We ran PBEsol (partly with r2SCAN force constants) + T-matrix and Boltzmann transport on Na at the In position in bixbyite In2O3 (Ia-3) (In site with C2 symmetry, charge state -2, free-carrier scattering neglected, defect concentration 1 × 10²⁰ cm⁻³) (remark: the same calculation in r2SCAN missed its lab check on dopants that give free carriers; the defect's scattering is probably a little low; the change in the bonds probably reaches beyond the atoms calculated) and found that its mean phonon-defect scattering rate τ⁻¹ at 0.5 THz from the force-constant perturbation V_K alone is 0.021 ns⁻¹, its mean phonon-defect scattering rate τ⁻¹ at 1 THz from the force-constant perturbation V_K alone is 0.35 ns⁻¹, its mean phonon-defect scattering rate τ⁻¹ at 1.5 THz from the force-constant perturbation V_K alone is 2.2 ns⁻¹, its mean phonon-defect scattering rate τ⁻¹ at 2 THz from the force-constant perturbation V_K alone is 18 ns⁻¹, its mean phonon-defect scattering rate τ⁻¹ at 3 THz from the force-constant perturbation V_K alone is 66 ns⁻¹ and its mean phonon-defect scattering rate τ⁻¹ at 4 THz from the force-constant perturbation V_K alone is 74 ns⁻¹.
We ran HSE06 (partly with r2SCAN force constants) + T-matrix and Boltzmann transport on Hf on In's site in ZnInGaO4 (R3m) (ordered model, charge +1, no free-carrier scattering, 1e20 defects/cm³) (remark: the same calculation in r2SCAN missed its lab check on dopants that give free carriers; the defect's scattering is probably a little low; the real, disordered material conducts heat much less well) and found that its mean phonon-defect scattering rate τ⁻¹ at 0.5 THz from the force-constant perturbation V_K alone is 0.0039 ns⁻¹, its mean phonon-defect scattering rate τ⁻¹ at 1 THz from the force-constant perturbation V_K alone is 0.058 ns⁻¹, its mean phonon-defect scattering rate τ⁻¹ at 1.5 THz from the force-constant perturbation V_K alone is 0.40 ns⁻¹ and its mean phonon-defect scattering rate τ⁻¹ at 2 THz from the force-constant perturbation V_K alone is 12 ns⁻¹.